compound & space group & system & theory & remark & result \\
\hline
Ge2Si3C3 & Amm2 & neutral C vacancy (site 1 of 2), 32-atom cell & r2SCAN & - & density of states within about 0.4 eV of the Fermi level 0.091 states/eV per atom \\
ZrRh3Zn2 & P-3m1 & V substituting for Zr, 1 in 6 & PBEsol & - & density of states within about 0.4 eV of the Fermi level 0.399 states/eV per atom \\
MnFe₄Pd₂Ni & No. 123 & - & PBEsol+DMFT & - & largest lasting moment of a d shell in the paramagnet 2.582 μB; largest instantaneous moment of a d shell 3.107 μB \\
Ba4Ca5Se3Te6 & C2 & - & PET-MAD-S 1.6 (machine-learned potential) & - & formation energy -2.09 eV/atom \\
CdZn₃S₂Te₂ & No. 6 & neutral sulfur vacancy defect (VS) (next to 2 Cd and 2 Zn), 32-atom cell, from the pure elements & r²SCAN+SOC & - & formation energy 3.06 eV \\
Cd6SnO8 & Fm-3m & neutral H interstitial, 30-atom cell & HSE06 & - & calculated widest gap near the Fermi level 1.086 eV; calculated gap between filled and empty levels 0.000 eV \\
Pd₁₃Te₃ & No. 227 & copper substituting for palladium (CuPd) (next to 1 Te), 1 in 26 & r2SCAN & - & density of states within about 0.4 eV of the Fermi level 0.568 states/eV per atom \\
Mg14GaSn & Amm2 & neutral Mg vacancy (site 6 of 7), 32-atom cell, from the pure elements & r2SCAN & - & formation energy 0.52 eV \\
ZrCrB (001) & No. 129 & 20.1 Å film & SCAN+rVV10 & - & work function 3.78 eV \\
Ag₅Al₆ & No. 12 & cadmium substituting for aluminum (CdAl) (next to 2 Ag and 10 Al), 1 in 18 & PET-MAD-S 1.6 (machine-learned potential) & - & substitution energy 0.42 eV \\
K₂NaLiAg₄I₈ & No. 16 & - & PBEsol & - & formation energy -0.88 eV/atom \\
HfTaN2 & P-3m1 & (10-10) surface, 10.3 Å film & PBEsol & - & work function 3.19 eV \\
Hf₃Zr₂Mn & No. 65 & - & TM & doubtful: it includes the strain energy of another functional's geometry & formation energy -0.04 eV/atom \\
Ba₂ThCu₂Se₅ & No. 12 & neutral thorium self-interstitial (Thᵢ), 30-atom cell, from the pure elements & HSE06 & doubtful: it includes the strain energy of another functional's geometry & formation energy 3.80 eV \\
MgCu₂SnTe₄ & No. 111 & cadmium substituting for copper (CdCu), 6.25% Cd & r2SCAN & - & lattice constant a 6.244 Å; lattice constant c 6.232 Å; mean distance from the doped site to its 4 nearest neighbours 2.826 Å; change in volume per atom 1.345 % \\
SrMoN₃ & No. 1 & - & HISS & - & calculated widest gap near the Fermi level 1.812 eV; calculated gap between filled and empty levels 1.812 eV \\
Hf₃S₂SeTe₃ & - & neutral antisite selenium on the tellurium sublattice (SeTe) in a sheet, 36-atom cell, from the pure elements & r2SCAN & - & formation energy -0.89 eV \\
Sc2Ga3AlN6 & C2/m & (100) surface, 9.1 Å film & HSE06 & - & mean distance to the nearest neighbour 2.021 Å; distance between the film's outermost nuclei 7.473 Å; shortest distance between two atoms 1.965 Å \\
ZrTe5 & Cmcm & Co substituting for Zr, 1 in 6 & r2SCAN & doubtful: it includes the strain energy of another functional's geometry & substitution energy 4.65 eV \\
wolframite-type ZnMoO₄ & - & silver substituting for zinc (AgZn), 1 in 4 & r²SCAN+D3(BJ)-ATM & - & net spin moment of the cell 1 μB; largest spin moment on one atom 0.469 μB \\
Nb2WCrC2 & P4mm & (110) surface, 11.1 Å film & HSE06 & doubtful: it includes the strain energy of another functional's geometry & surface energy 2.38 J/m2 \\
Y₂RuF₂ (101) & No. 139 & 13.5 Å film & PET-MAD-S 1.6 (machine-learned potential) & - & surface energy 1.11 J/m2 \\
BeH₂ (110) & No. 122 & 8.3 Å film & HSE06 & - & surface energy 0.92 J/m2 \\
YMo6Se8 & R-3 & - & TM & - & density of states within about 0.4 eV of the Fermi level 0.334 states/eV per atom \\
In₂PBi (110) & No. 122 & 8.9 Å film & r2SCAN & - & surface energy 0.46 J/m2 \\
BeCN₂ & No. 119 & - & PET-OMat-S (machine-learned potential) & - & volume 9.6 Å³/atom \\
TiCo & No. 62 & - & r2SCAN & - & lattice constant a 5.223 Å; lattice constant b 4.092 Å; lattice constant c 4.860 Å; density 6.830 g/cm³; mean distance to the nearest neighbour 2.370 Å; shortest distance between two atoms 2.370 Å \\
BaHfAs₂ (11-20) & No. 194 & 10.0 Å film & rMS-RPBEl & - & work function 3.04 eV \\
La₄Ag₃Au & No. 6 & - & rMS-RPBEl & doubtful: it includes the strain energy of another functional's geometry & formation energy -0.44 eV/atom \\
PbBiO2F & P21/m & - & MS-B86bl & - & electron effective mass 0.58 m_e \\
YScSe2 & R-3m & S substituting for Se, 1 in 14 & r2SCAN & - & substitution energy -0.75 eV \\
V4WIr5 & P4/mmm & (110) surface, 5.8 Å film & HISS & doubtful: it includes the strain energy of another functional's geometry & surface energy 3.63 J/m2 \\